Q: What does r2SCAN+D3(BJ) give for SrZrO3 [R-3]?
A: The mean clamped-ion dielectric constant is 3.754, the mean long-wavelength refractive index is 1.938 and the Δn (n_e − n_o) is -0.114.

Q: What does r2SCAN+D3(BJ) give for monoclinic HfTe3 (hafnium tritelluride) [P2_1/m]?
A: The volume is 29.0 Å³/atom.

Task: estimate the r2SCAN+D3(BJ) result for rhombohedral In3GaSe4 [R3m] (uniaxially strained by -0.8% along [11-20]) (remark: without LO-TO splitting).
Answer: top zone-centre optical mode 264 cm⁻¹

Task: estimate the PBEsol result for orthorhombic Ga2AlBP4 [Amm2] (uniaxially strained by -1.5% along [010]).
Answer: lowest ω_opt(Γ) (< 0 if imaginary) 79.69 cm⁻¹

Q: What does HSE06+D3(BJ) give for monoclinic TiPt2S2Se4 [Cm] (remark: doubtful: it includes the strain energy of another functional's geometry)?
A: The formation energy is -0.74 eV/atom.

Task: estimate the MACE-MPA-0+D3(BJ) (machine-learned potential) result for orthorhombic Zn4SSe2Te [Pmm2].
Answer: formation energy -0.63 eV/atom

Q: What does DD-r2SCANH+SOC give for GaAl3BAs5 [R3m] (-0.75% biaxial strain in the (0001) plane)?
A: The calculated band gap is 0.94 eV.

Q: What does HISS give for monoclinic La2LuY3Bi6 [C2/m]?
A: The calculated band gap is 0.00 eV.

Q: What does SCAN+rVV10 give for tetragonal YPdGa2Al4 [P4/mmm]?
A: The electronic DOS in a window of about ±0.2 eV centered on the Fermi energy is 0.181 states/eV per atom.

Task: estimate the r2SCAN result for Ge3N4 [I-43d].
Answer: volume 11.3 Å³/atom

Q: What does HSE12s give for triclinic TaN2F4 [P-1]?
A: The calculated band gap is 0.00 eV.

Task: estimate the PET-OMAD-S (machine-learned potential) result for monoclinic PdP2 (palladium diphosphide) [C2/c].
Answer: volume 16.4 Å³/atom

Task: estimate the r2SCAN result for monoclinic AgZnInS3 [Cm].
Answer: mass density 4.663 g/cc, average nearest-neighbor distance 2.382 angstrom, unit-cell edge length a 13.31 angstrom, b 3.961 angstrom, c 5.753 angstrom and β angle of the conventional unit cell 115.6 °

Task: estimate the r2SCAN result for monoclinic Ba2SnPbO6 [C2/m] (remark: doubtful).
Answer: static relative permittivity 21.9

Q: What does r2SCAN give for orthorhombic ZrPd2Hg [Fmmm]?
A: The unit-cell edge length a is 5.961 angstrom, the b is 5.958 angstrom, the c is 7.875 angstrom, the mass density is 11.99 g/cc, the average nearest-neighbor distance is 2.884 angstrom and the mean bond length at the Hg site for 12-fold coordination is 2.916 angstrom.

Q: What does PBEsol give for monoclinic CoIrSb2Te2 [P2_1]?
A: The volume is 20.8 Å³/atom.